Computed values

[RPBE] Y2Sc3GaN6 (P3m1): calculated electronic band gap = 0.34 eV
[DFT-LDA] bixbyite Al2O3 (Ia-3): calculated electronic band gap = 5.17 eV [measured: Al2O3 (phase not stated): band gap = 9.2 eV]
[DFT-LDA] BaHfAl4 (F-43m): calculated electronic band gap = 0.00 eV
[DFT-LDA] MoSeTe, sheet: calculated electronic band gap = 1.27 eV
[DFT (PBEsol)] NbAg (P63/mmc): calculated electronic band gap = 0.00 eV
[GFN1-xTB (tight binding)] MoSe2, 2D sheet, +1.2% in-plane uniaxial strain perpendicular to the shortest lattice vector: calculated electronic band gap = 1.23 eV
[HSE06 hybrid DFT] WS3 (P-42_1m): calculated electronic band gap = 1.39 eV
[DFT (PBEsol)] ordered Cd0.8Hg0.2S (Imm2): calculated electronic band gap = 0.63 eV
[DFT (PBE)] NbOTe (Pmn2_1), at 10 GPa: calculated electronic band gap = 0.00 eV
[DFT (PBE)] B4N3Sb (Pmm2): calculated electronic band gap = 0.00 eV
[DFT (PBE)] BaSrZr2O6 (P4/mmm): calculated electronic band gap = 3.14 eV
[DFT (PBE)] InAl2N3 (Cmc2_1), (001) biaxial strain, ε = -2%: calculated electronic band gap = 2.28 eV
[HSE06@PBE] CdMg5Te6 (C2), +2% [010] uniaxial strain: calculated electronic band gap = 0.92 eV
[DFT (PBE)] CuSb4 (Ccce): calculated electronic band gap = 0.00 eV
[DFT (PBEsol)] GeS (R3m): calculated electronic band gap = 0.47 eV [measured: GeS (phase not stated): band gap = 1.65 eV (indirect, bulk)]
[r²SCAN+D3(BJ)] GeS2 (Ibam), +2.4% biaxial strain in (001), no Poisson relaxation: calculated electronic band gap = 2.34 eV [measured: unstrained GeS2 (amorphous, glass): optical gap = 3.2 eV (approximate)]